Calculated properties

formula & symmetry & theory & remark & result \\
\hline
tricalcium dinitride (Ca$_3$N$_2$) & #224 & r2SCANh & - & mean atomic volume 18.6 Å3/atom \\
Tc$_2$PrSrO$_5$N & #23 & HSE & 4f levels left out & theoretical band-gap energy 1.55 eV \\
AgInO$_5$As & #14 & r2SCAN+rVV10 & - & mean atomic volume 14.8 Å3/atom \\
aluminium monofluoride (AlF) & #123 & r²SCAN & - & mean atomic volume 13.6 Å3/atom \\